{"compound": "4H-silicon carbide", "system": "scandium-vacancy pair (ScSi–VC), ground-state structure at each charge state q", "method": "DD-r²SCAN", "remark": "not checked against measurements", "lowest principal value of the elastic dipole (positive if it expands the crystal) (charge 0) [eV]": 0.3, "middle principal value of the elastic dipole (positive if it expands the crystal) (charge 0) [eV]": 8.2, "highest principal value of the elastic dipole (positive if it expands the crystal) (charge 0) [eV]": 13.5}
{"compound": "ferroelectric orthorhombic hafnium oxide", "system": "magnesium-zirconium pair (MgHf–ZrHf), ground-state structure at each charge state q", "method": "DD-r²SCAN", "remark": "not checked against measurements", "lowest principal value of the elastic dipole (positive if it expands the crystal) (charge -2, Fermi level at the valence band top) [eV]": 0.3, "middle principal value of the elastic dipole (positive if it expands the crystal) (charge -2, Fermi level at the valence band top) [eV]": 5.5, "highest principal value of the elastic dipole (positive if it expands the crystal) (charge -2, Fermi level at the valence band top) [eV]": 7.8}
{"compound": "hafnium silicate (HfSiO4)", "space_group": "I4_1/amd, No. 141", "system": "titanium-vacancy pair (TiHf–VO), ground-state structure at each charge state q", "method": "HSE06", "remark": "not checked against measurements", "lowest principal value of the elastic dipole (positive if it expands the crystal) (charge 0) [eV]": -17.7, "middle principal value of the elastic dipole (positive if it expands the crystal) (charge 0) [eV]": -13.1, "highest principal value of the elastic dipole (positive if it expands the crystal) (charge 0) [eV]": -12.9}
{"compound": "wurtzite GaN", "space_group": "P63mc", "system": "Sc on Ga's site next to a vacancy of Ga, in its lowest form at each charge", "method": "HSE06", "remark": "the spin is unsure; not checked against measurements", "lowest principal value of the elastic dipole (positive if it expands the crystal) (charge 0) [eV]": 7.5, "middle principal value of the elastic dipole (positive if it expands the crystal) (charge 0) [eV]": 13.1, "highest principal value of the elastic dipole (positive if it expands the crystal) (charge 0) [eV]": 13.1}
{"compound": "aluminum nitride (AlN)", "system": "silicon-titanium pair (SiAl–TiAl), ground-state structure at each charge state q", "method": "DD-r²SCAN", "remark": "not checked against measurements", "lowest principal value of the elastic dipole (positive if it expands the crystal) (charge -1, Fermi level at the valence band top) [eV]": -1.8, "middle principal value of the elastic dipole (positive if it expands the crystal) (charge -1, Fermi level at the valence band top) [eV]": 12.3, "highest principal value of the elastic dipole (positive if it expands the crystal) (charge -1, Fermi level at the valence band top) [eV]": 15.4}
{"compound": "ordered Hf0.5Zr0.5O2", "space_group": "Pc, No. 7", "system": "carbon-yttrium pair (CO–YHf), ordered alloy, lowest-energy configuration for each charge state", "method": "DD-r²SCAN", "remark": "not checked against measurements", "lowest principal value of the elastic dipole (positive if it expands the crystal) (charge +1, Fermi level at the valence band top) [eV]": 8.3, "middle principal value of the elastic dipole (positive if it expands the crystal) (charge +1, Fermi level at the valence band top) [eV]": 16.4, "highest principal value of the elastic dipole (positive if it expands the crystal) (charge +1, Fermi level at the valence band top) [eV]": 23.7}
{"compound": "alpha-alumina", "space_group": "R-3c, No. 167", "system": "carbon-nitrogen pair (CO–NO), ground-state structure at each charge state q", "method": "HSE06", "remark": "not checked against measurements", "lowest principal value of the elastic dipole (positive if it expands the crystal) (charge -1, Fermi level at the valence band top) [eV]": -3.2, "middle principal value of the elastic dipole (positive if it expands the crystal) (charge -1, Fermi level at the valence band top) [eV]": 18.3, "highest principal value of the elastic dipole (positive if it expands the crystal) (charge -1, Fermi level at the valence band top) [eV]": 22.5}
{"compound": "gallium arsenide (GaAs)", "system": "beryllium-vacancy pair (BeGa–VAs), ground-state structure at each charge state q", "method": "DD-r²SCAN", "lowest principal value of the elastic dipole (positive if it expands the crystal) (charge +2, Fermi level at the valence band top) [eV]": 4.5, "middle principal value of the elastic dipole (positive if it expands the crystal) (charge +2, Fermi level at the valence band top) [eV]": 4.5, "highest principal value of the elastic dipole (positive if it expands the crystal) (charge +2, Fermi level at the valence band top) [eV]": 5.7}
{"compound": "zirconium silicate (ZrSiO4)", "space_group": "I4_1/amd, No. 141", "system": "nitrogen-phosphorus pair (NO–PSi), ground-state structure at each charge state q", "method": "DD-r²SCAN", "remark": "not checked against measurements", "lowest principal value of the elastic dipole (positive if it expands the crystal) (charge -2, Fermi level at the valence band top) [eV]": 8.5, "middle principal value of the elastic dipole (positive if it expands the crystal) (charge -2, Fermi level at the valence band top) [eV]": 9.9, "highest principal value of the elastic dipole (positive if it expands the crystal) (charge -2, Fermi level at the valence band top) [eV]": 23.3}
{"compound": "m-zirconia", "system": "yttrium-vacancy pair (YZr–VO), ground-state structure at each charge state q", "method": "HSE06", "remark": "not checked against measurements", "lowest principal value of the elastic dipole (positive if it expands the crystal) (charge +1, Fermi level at the valence band top) [eV]": 4.0, "middle principal value of the elastic dipole (positive if it expands the crystal) (charge +1, Fermi level at the valence band top) [eV]": 6.6, "highest principal value of the elastic dipole (positive if it expands the crystal) (charge +1, Fermi level at the valence band top) [eV]": 8.1}